First-principles data

* gaseous IrMeF2⁻, anion of: difluoro(methyl)iridium: ωB97M-V//ωB97X-D3(BJ) spin degeneracy of the electronic ground state 2
* amorphous HfO2 with 6.7×10¹⁴ OH/cm², reaction O-H* + HfCp2Cl2 → O-Hf(C5H5)2Cl* + HCl (HfCp2Cl2 = dichlorobis(cyclopentadienyl)hafnium) at a full inhibitor layer of butanethiol (bound by BuSH + OH* → C4H9S* + H2O; 3.3 per nm²), less one molecule per cell,, 10 Pa gas pressure, 1.19 nm² cell: transition-state theory on HSE06-D3(BJ)//r2SCAN+rVV10 (remark: not checked against measurements; from a constrained structure, not a true saddle; one patch of a glass that a learned potential made; with estimated vibrations) log10(r_net / s⁻¹) per site at 150 °C, competing reactions neglected 4.1, log10(r_net / s⁻¹) per site at 250 °C, competing reactions neglected 4.0, log10(r_net / s⁻¹) per site at 350 °C, competing reactions neglected 3.8
* an O vacancy with added H near the interface of amorphous Al2O3 on amorphous InGaZn4O7, 2.2 Å into the amorphous InGaZn4O7 from interface 1: HISS (remark: one site in one model; shallow levels aren't counted; the passivant doesn't stay bonded at the defect; includes a wider rearrangement of the stack; its depth differs with its charge) stable charge state q at EF = EV (amorphous InGaZn4O7) 3 e, defect charge state with the Fermi level at the conduction band edge of amorphous InGaZn4O7 1 e
* Rh (Fm-3m), H_i migration, quantum tunnelling not included: r2SCAN + harmonic transition-state theory (remark: this method missed its lab check on activation energies) deuterium-to-hydrogen diffusivity ratio at 100 °C 1.51, deuterium-to-hydrogen diffusivity ratio at 400 °C 0.96, deuterium-to-hydrogen diffusivity ratio at 800 °C 0.81
* amorphous Al2O3 with 7.2×10¹⁴ OH/cm², reaction O-H* + RuCpEt(CO)2 → O-RuEt(CO)2* + CpH (RuCpEt(CO)2 = dicarbonyl(cyclopentadienyl)(ethyl)ruthenium), 1.11 nm² supercell: r2SCAN+rVV10 (remark: this method missed its lab check on barriers; a higher saddle may lie on the way; includes a surface proton's move; one patch of a glass that a learned potential made; the slab has a lower form) activation barrier relative to the adsorbed state 1.28 eV
* Zn2SiO4 in the amorphous state, reaction Si-O + H2O → Si-OH + H-O of one molecule with one Si-O bond, attack on Si with 4 O ligands, at one bond of length 1.6 Å selected for a low TS, leaving O attached to 1 Si and 1 Zn at 109° relative to the bond: rev-vdW-DF2 on r2SCAN+rVV10 geometries (remark: barely checked against measurements; a learned potential made the glass; other bonds change too; probably about 0.2 eV too low, to judge by coupled cluster on molecules; the search is unsure in glasses with a metal; the highest of 2 saddles; includes the molecule's move from another atom, where it may react more easily) Ea (from the molecule's lowest state next to the bond) 0.73 eV
* transition state of the gas-phase protolysis Ru(EtCp)(dmpd) + HI → Ru(EtCp)I + Hdmpd, singlet path, step 2 of 2; Hdmpd: 2,4-dimethyl-1,3-pentadiene, dmpd: 2,4-dimethylpentadienyl: ωB97X-D3(BJ) d(H–C) for the bond formed by the reaction 1.12 Å, MBO(H–C) for the bond formed during the reaction 0.84
* amorphous In-Ga-Zn-O (In:Ga:Zn = 4:2:3), Zn atom (neighbours O at 1.98, 2.00 and 2.12 Å; H at 1.62 Å; nearest metal In at 3.02 Å; 1.62 Å from the defect) at an O vacancy holding one H (charge +1; as H on metal; the missing O was bonded to 3 In and 1 Zn; nearest metals In at 1.9 Å, Zn at 2.0 Å, In at 2.5 Å, In at 3.1 Å and Zn at 3.5 Å): HSE06 on r2SCAN geometries (remark: such values missed their lab check; a learned potential made the glass) ⁶⁷Zn quadrupolar coupling constant C_Q 27.3 MHz, EFG asymmetry parameter η 0.74